Mo on Al's site near the interface of amorphous Al2O3 on monolayer MoS2, 2.3 Å into the amorphous Al2O3 from interface 1, at a site bonded to 4 O / HSE06+D3(BJ) (remark: one site in one model; one charge is only metastable; this method missed its lab check; includes rebonding) / unrelaxed 0 → +1 transition level above the valence band of monolayer MoS₂: 0.78 eV / E(q = +1, geometry of q = 0) − E(q = +1, relaxed geometry): 1.72 eV / offset ΔQ of the potential energy minima in the configuration coordinate diagram, +1/0: 15.6 amu^½ Å